Simulation summary

Within HSE, Lu2CoCuO6 (space group R-3) (lattice parameters set to La2CoCuO6 values) is found to have a largest spin moment on one atom of 0.905 μB.
CrAl (space group I41/amd) was studied in GGA-PBEsol, where its net moment equals 0.5 μB/atom.
Within HSE, Y6As2SbBi3 (space group C2/m) is found to have a density of states within about 0.4 eV of the Fermi level of 0.102 states/eV per atom.
Within LDA, MgCdGe (space group F-43m) (+0.75% uniaxial strain along [111]) is found to have a volume of 21 Å³/atom.
RuRe3 (space group P21/m) was studied in r²SCAN, where its energy of formation equals 0.1 eV/atom.
Ag4Co (space group Ibam) (uniaxial strain ∥ [100]: +0.75%) was studied in optB88-vdW, where its theoretical band gap equals 0.0 eV.
Ti5Ir6Al (space group Immm) was studied in MACE-MPA-0 (machine-learned potential), where its bulk modulus equals 240 GPa.
strontium zinc oxide (SrZnO2) (space group P4/mmm) was studied in LDA, where its density of states within about 0.2 eV of the Fermi level equals 0.087 states/eV per atom.
Within GGA-PBEsol, ZrTiIr4Cu2 (space group P4/mmm) is found to have a volume of 14 Å³/atom.
Within PET-OMat-S (machine-learned potential), CrPt12Zn3 (space group P4/mmm) (remark: without LO-TO splitting) is found to have a top optical phonon of 209 cm-1.
Within r²SCAN, Ag3Cu5 (space group P2/m) (+3% biaxial strain in the (001) plane) is found to have an energy relative to the unstrained cell of 6.452 meV/atom and a mean in-plane stress, positive in tension of 1.918 GPa.
Ca2Au6In (space group Fm-3m) was studied in r²SCAN, where its density of states within about 0.2 eV of the Fermi level equals 0.237 states/eV per atom.
NbHf2Te3SSe2 (space group Cm) was studied in optB86b-vdW, where its density of states within about 0.2 eV of the Fermi level equals 0.456 states/eV per atom.
Within LAK, CaSbO3 (space group R-3) is found to have a median energy of the optical transitions of 6.867 eV.
Within BLYP, Al2STe2 (space group Imm2) is found to have a mean electron mass of 0.25 m_e.
As measured, unstrained MgTe (β, wurtzite, P63mc) has a density of 3.81 g/cm³. Within GGA-PBEsol, magnesium telluride (MgTe) (space group F-43m) (+0.5% biaxial strain parallel to (110)) is found to have a density of 3.757 g/cm³, a mean distance to the nearest neighbour of 2.792 Å, a shortest distance from Te to its first shell of neighbours of 2.792 Å, a longest distance from Te to its first shell of neighbours of 2.796 Å and a strain normal to the (110) plane of -0.482 %.
Within MACE-MPA-0 (machine-learned potential), Ag4In3 (space group I4mm) (remark: doubtful: it relaxed to a cell whose proportions differ from the given one's by over 8%; without LO-TO splitting) is found to have a top optical phonon of 131 cm-1.
Ba6W3O14 (space group P3) was studied in r²SCAN, where its theoretical band gap equals 0.0 eV.
MnCu5Al (space group P4/mmm) was studied in r²SCAN (remark: not the ground state), where its bulk modulus equals 118 GPa.
BaIrPtO6 (space group P312) (-0.5% biaxial strain in the (0001) plane) was studied in OFR2, where its net moment equals 0.3 μB/atom.
Within LDA, NiAlCl6 (space group C2/m) is found to have a net moment of 0.1 μB/atom.
PbZrN2 (space group R-3m) was studied in GGA-PBEsol (remark: doubtful: the gap is so narrow that the bands may be inverted), where its hole mass (harmonic mean over directions) equals 0.327 m_e.
YPd5Al4 (space group P4/mmm) was studied in LDA (remark: doubtful), where its density of states within about 0.2 eV of the Fermi level equals 0.400 states/eV per atom.
TlCu2InCl6 (space group R-3) (uniaxial strain ∥ [11-20]: -2.25%) was studied in evGW0@PBEsol, where its theoretical band gap equals 3.3 eV.
VCo2 (space group Immm) was studied in GGA-PBEsol, where its net moment equals 0.4 μB/atom.
WCrO6 (space group P4/nmm) was studied in r²SCAN, where its volume equals 14 Å³/atom.
Zn8In (space group I4/mmm) was studied in GGA-PBEsol (remark: doubtful), where its density of states within about 0.2 eV of the Fermi level equals 0.297 states/eV per atom.
ruthenium tetroxide (RuO4) (space group C2/c) (-1% biaxial strain parallel to (001)) was studied in DD-r2SCANH, where its theoretical band gap equals 4.6 eV.
Within rev-vdW-DF2, CdGeCl4 (space group C2/m) (remark: doubtful) is found to have a hole mass (harmonic mean over directions) of 1.338 m_e.
LaB4C4 (space group P-6m2) (+2.4% biaxial strain in the (0001) plane) was studied in MS1, where its volume equals 14 Å³/atom.
La2FeIr4Ga3 (space group P-4m2) was studied in GGA-PBEsol (remark: not the ground state), where its energy of formation equals -0.6 eV/atom.
ZrNbSi2Bi2 (space group P4mm) (-1.2% uniaxial strain along [001]) was studied in mBEEF, where its energy relative to the unstrained cell equals 1.403 meV/atom and its uniaxial stress, positive in tension equals -1.693 GPa.